Computed values

TM gives a neutral vacancy on the Ge sublattice in ordered Sn$_{0.5}$Ge$_2$Si$_{0.5}$N$_4$ (#82) (28-atom supercell, elemental reference states) (remark: doubtful: it includes the strain energy of another functional's geometry) a formation energy E$_f$ of 7.46 eV.
DFT-PBEsol gives Bi substituting for Hf in Hf2Zr5NbN8 (P2/m) (1 in 4) a density of states N(E) averaged over approximately E$_F$ ± 0.4 eV of 0.321 states/eV per atom.
DFT (LDA) predicts that the (001) facet of ordered Si$_{0.5}$Sn$_{0.5}$ (#199) (14.3 Å slab, dangling bonds saturated with H) has a workfunction of 4.35 eV.
HSE06+D3(BJ) predicts that a neutral Zr-on-Hf antisite defect in ordered Hf$_{0.5}$Zr$_{0.5}$S$_{0.5}$Se$_{1.5}$ (#164) (48-atom supercell, elemental reference states) (remark: doubtful: it includes the strain energy of another functional's geometry) has a formation energy E$_f$ of -0.01 eV.
DFT-r2SCAN predicts that PtSiGe (#123) has a density of states N(E) averaged over approximately E$_F$ ± 0.4 eV of 0.323 states/eV per atom.
PBE0@PBE predicts that wolframite-type magnesium tungstate has a calculated minimum direct energy gap of 5.921 eV. As measured, it has a band gap of 4.06 eV (wolframite, direct, optical absorption).
DFT-r2SCAN predicts that NaK$_2$P (#186) has a highest zone-center phonon frequency of the computed cell of 216.2 cm^-1.
vdW-DF3-opt2 predicts that Li substituting for Cu in Cu2HgSnTe4 (I-42m) (25% Li) has a calculated E$_{gap}$ (HOMO-LUMO) of 0.000 eV.
r2SCAN+SOC gives a neutral vacancy on the Ge sublattice (next to 2 Ge, 3 Si and 5 W) in ordered W$_{0.8}$Mo$_{0.2}$GeSi (#8) (cell size N$_{atoms}$ = 30) a density of states N(E) averaged over approximately E$_F$ ± 0.4 eV of 0.321 states/eV per atom.
DFT-PBEsol predicts that the (11$\bar{2}$0) facet of ordered YTe$_{0.5}$S$_{0.5}$ (#194) (10.0 Å thick film) has a surface energy γ of 1.08 J/m².
DFT-HSE06 gives the (100) facet of Ga$_2$Cu$_2$Y (#129) (4.0 Å thick film) a workfunction of 4.09 eV.
TASK gives the (10$\bar{1}$0) facet of RhKSe$_2$ (#164) (6.6 Å thick film) a VBM depth below vacuum of 4.21 eV.
r2SCAN+D3(BJ) predicts that a neutral vacancy on the Cs sublattice in CdCsCl$_2$Br (#123) (cell size N$_{atoms}$ = 40) (remark: doubtful: the moment doesn't fit the electron count, so bands are partly filled on this k-mesh) has a calculated largest eigenvalue gap in the neighborhood of the Fermi level of 1.971 eV and a calculated E$_{gap}$ (HOMO-LUMO) of 0.000 eV.
r2SCAN+D3(BJ)-ATM predicts that the (11$\bar{2}$0) facet of Sc$_2$MgN (#194) (8.0 Å thick film) has a workfunction of 3.28 eV.
OFR2 predicts that a neutral Hf-on-Zr antisite (site 2 of 2) in HfZr3N4 (P-6m2) (32-atom cell) has a density of states N(E) averaged over approximately E$_F$ ± 0.4 eV of 0.265 states/eV per atom.
BEEF-vdW gives the (11-20) surface of FeCo2Ni (R3m) (7.4 Å film) a calculated bandgap energy of 0.00 eV.